{"compound": "MoGe2 (0001)", "space_group": "P6222, no. 180", "system": "6.7 Å thick film", "method": "PBEsol+DMFT", "maximum long-time d-shell magnetic moment in the paramagnetic phase [μB]": 0.235, "maximum short-time (τ = 0) d-shell moment [μB]": 1.799, "quasiparticle mass renormalisation": 1.125}
{"compound": "WTi2VC4 (11-20)", "space_group": "R3m, no. 160", "system": "4.5 Å thick film", "method": "HSE12s", "remark": "doubtful: it includes the strain energy of another functional's geometry", "specific surface energy [J m⁻²]": 3.66}
{"compound": "NpB12", "space_group": "Fm-3m", "method": "HSE12s", "net magnetic moment μ [μ_B/atom]": 0.24}
{"compound": "Nb6InS8", "space_group": "P3", "system": "neutral S vacancy (site 2 of 4), 30-atom cell, from the pure elements", "method": "HSE06", "remark": "doubtful: it includes the strain energy of another functional's geometry", "defect formation enthalpy ΔHf [eV]": 3.46}
{"compound": "In3BiSe", "space_group": "P21/m, no. 11", "method": "GGA-PBEsol", "ΔEf [eV atom⁻¹]": -0.12}
{"compound": "W2Mo3Se10", "system": "sheet", "method": "HISS", "VBM depth below vacuum [eV]": 5.77}
{"compound": "Ta2AlC MAX phase", "space_group": "P63/mmc", "system": "neutral Al vacancy, 32-atom cell, from the pure elements", "method": "LDA", "remark": "doubtful: it includes the strain energy of another functional's geometry", "defect formation enthalpy ΔHf [eV]": 3.42}
{"compound": "Sc4Ir2In", "space_group": "R-3m", "system": "Pt substituting for Ir, 1 in 8", "method": "r²SCAN", "substitution energy E_sub [eV]": -0.52}